Simulation summary

Task: estimate the r2SCAN meta-GGA result for SrAu2Al [Pnma].
Answer: real permittivity ε′ at 633 nm -7.9 and ε$_2$ at 633 nm 15

Task: estimate the r2SCAN+rVV10 result for monoclinic NaHf$_2$Te$_4$ [P2/m, No. 10].
Answer: real permittivity ε′ at 633 nm 1.9 and ε$_2$ at 633 nm 6.9

Q: What does r2SCAN meta-GGA give for trigonal Co$_2$Al$_2$Ge [P$\bar{3}$m1, No. 164]?
A: The real permittivity ε′ at 633 nm is 2.8 and the ε$_2$ at 633 nm is 13.

Q: What does r2SCAN meta-GGA give for orthorhombic CaCu$_2$In [Pmma, No. 51]?
A: The real permittivity ε′ at 633 nm is -9.9 and the ε$_2$ at 633 nm is 14.

Q: What does r2SCAN meta-GGA give for tetragonal La$_2$Ni$_4$Ge$_3$Sb [P$\bar{4}$m2, No. 115]?
A: The real permittivity ε′ at 633 nm is 0.19 and the ε$_2$ at 633 nm is 15.

Task: estimate the r2SCAN meta-GGA result for tetragonal Ti$_2$V$_2$Rh [I4/mmm, No. 139].
Answer: real permittivity ε′ at 633 nm -3.9 and ε$_2$ at 633 nm 27

Q: What does r2SCAN+rVV10 give for trigonal Pt$_2$RhTe$_6$ [P$\bar{3}$1m, No. 162]?
A: The real permittivity ε′ at 633 nm is -1.1 and the ε$_2$ at 633 nm is 27.

Task: estimate the r2SCAN meta-GGA result for tetragonal Sc$_5$Au$_4$Ga [P4/mmm, No. 123].
Answer: real permittivity ε′ at 633 nm -2.2 and ε$_2$ at 633 nm 11

Task: estimate the r2SCAN meta-GGA result for tetragonal Sr$_2$CaMg$_3$Sn$_4$ [P$\bar{4}$m2, No. 115].
Answer: real permittivity ε′ at 633 nm 12 and ε$_2$ at 633 nm 20

Q: What does r2SCAN+rVV10 give for orthorhombic LaAsSe [Pnma, No. 62]?
A: The real permittivity ε′ at 633 nm is 11 and the ε$_2$ at 633 nm is 7.5.

Task: estimate the r2SCAN meta-GGA result for cubic Zr$_6$Zn$_{23}$ [Fm$\bar{3}$m, No. 225].
Answer: real permittivity ε′ at 633 nm 4.6 and ε$_2$ at 633 nm 26

Task: estimate the r2SCAN meta-GGA result for tetragonal CaRh$_4$Ge$_6$ [I$\bar{4}$2m, No. 121].
Answer: real permittivity ε′ at 633 nm 16 and ε$_2$ at 633 nm 19